| Crystal | Symmetry | System | Functional | Remark | Theoretical Eg [eV] |
|---|---|---|---|---|---|
| Ti3V | Cmcm | (110)-oriented surface, 10.8 Å slab | HSE06 hybrid DFT | - | 0.00 |
| Ti6CrMn2Ir3 | Cmmm | - | HSEsol | - | 0.00 |
| ordered LaPtSb0.5P0.5 | P3m1 | - | optB88-vdW | - | 0.00 |
| Mn2Fe3Al4 | P-3m1 | (10-10)-oriented surface, 3.5 Å slab | r2SCAN meta-GGA | - | 0.00 |
| ordered Ba0.8Ca0.2Te | R-3m | (11-20)-oriented surface, 4.8 Å slab | HSE06 hybrid DFT | - | 3.11 |
| CaPdAs2 | Cmcm | - | HSE06 hybrid DFT | - | 0.00 |
| ordered Mg0.5Hg0.5S | Cm | (010)-oriented surface, 5.7 Å slab | HSE06 hybrid DFT | - | 3.12 |
| CuSn2 | Fm-3m | - | PBEsol+D3 | - | 0.00 |
| Mg2Y3Au3In | Amm2 | (010)-oriented surface, 13.0 Å slab | HSE06 hybrid DFT | - | 0.00 |
| La3In2Ga2 | C2/m | (001)-oriented surface, 7.8 Å slab | HISS | - | 0.00 |
| Ta4Pt4Al3In | P-43m | - | DD-r2SCANH | - | 1.09 |
| Y4PdCu2Zn | - | film, in (11-20) orientation,, t_film ≈ 7 Å, surface ∥ parent {110}_cubic | HSE06 hybrid DFT | - | 0.00 |
| Hf3Zr2Ti2N7 | C2/m | (100) surface, 9.8 Å film | r2SCAN+SOC | - | 0.00 |
| Ca2AgCu2 | C2/c | - | r2SCAN+rVV10 | - | 0.00 |
| Hg2SeTe | P-4m2 | - | HISS+SOC | doubtful: the gap is so narrow that the bands may be crossed or inverted | 0.14 |
| B3PAsSb | Cm | (010)-oriented surface, 8.5 Å slab | DFT-LDA | - | 0.46 |
| AgBi2S3F | P2_1/m | (010)-oriented surface, 3.9 Å slab | HSEsol+SOC | - | 2.25 |
| Cs6RbKAu4P4 | Cm | - | HSE06 hybrid DFT | - | 1.37 |
| Nb2W2Mo3 | C2/m | - | HSE03+SOC | - | 0.00 |
| HfTaAg | P4/nmm | (001)-oriented surface, 9.6 Å slab | HSE06 hybrid DFT | - | 0.00 |
| Ti2Ni2Ga | P4/mbm | - | HSE12s | - | 0.00 |
| Ca3Mg2Ag | P4/mmm | (110)-oriented surface, 5.2 Å slab | r2SCAN+D3(BJ) | - | 0.00 |
| ordered AgAl0.75Ga0.25Te2 | P1 | - | r2SCAN meta-GGA | - | 1.16 |
| CdHg3ZnSe5 | Imm2 | - | HISS | - | 0.84 |